Calculated properties

Compound  Case  Theory  Remark  Result
(111) surface of silicon with one H atop every top-layer Si atom  etch step (*Si)SiH2Cl + HF(g) → *SiH + SiH2ClF(g) (HF breaking the last Si-Si back bond), 1.15 nm² cell  transition-state theory on ωB97M-V//r2SCAN+rVV10 with a CCSD(T) cluster correction  r2SCAN+rVV10 missed its lab check on barriers  log10(rate/s⁻¹) per free site, from the gas at 1 Torr and 25 °C -23.8; log10(rate/s⁻¹) per free site, from the gas at 1 Torr and 250 °C -12.5; log10(rate/s⁻¹) per free site, from the gas at 1 Torr and 600 °C -6.4; log10(k/s⁻¹) from the adsorbed state at 25 °C -17.6; log10(k/s⁻¹) from the adsorbed state at 250 °C -5.2
dried amorphous SiO2, with strained, exposed Si and 1.4 free OH per nm²  reaction O-H* + HfCl4 → O-HfCl3* + HCl (first ligand exchange), 1.45 nm² cell  transition-state theory on RPBE//r2SCAN+rVV10  r2SCAN+rVV10 missed its lab check on barriers; a higher saddle may lie on the way; a lower path may exist; one patch of a glass that a learned potential made  log10(rate/s⁻¹) per free site from the gas at 1 Torr, 200 °C -7.4; log10(rate/s⁻¹) per free site from the gas at 1 Torr, 300 °C -6.0; log10(rate/s⁻¹) per free site from the gas at 1 Torr, 400 °C -4.9